Computed values

LDA+U gives MgO4Ti2 spinel [Fd-3m, cubic] (+2% biaxial strain parallel to (110)) a calculated E_g of 0.00 eV.

r2SCAN meta-GGA predicts that Ca2RuZn6 [P-3m1, trigonal] has a calculated E_g of 0.00 eV.

HISS gives ScTe2Tl [R3m, rhombohedral] a calculated E_g of 0.74 eV.

HSE06 hybrid DFT gives As2B3GaPSb [Cm, monoclinic] a calculated E_g of 0.47 eV.

HSE06 hybrid DFT predicts that LaNaS4Sr2 [P2/m, monoclinic] has a calculated E_g of 2.64 eV.

r2SCAN meta-GGA gives Ge4Hf3TiZr4 [I-42m, tetragonal] (using the Zr4TiNb3Ge4 cell parameters) a calculated E_g of 0.00 eV.

r2SCAN meta-GGA gives Cr2MnO6Sn [R3, rhombohedral] a calculated E_g of 1.60 eV.

HSE03 predicts that HfSeTe [P3m1, trigonal] has a calculated E_g of 0.16 eV.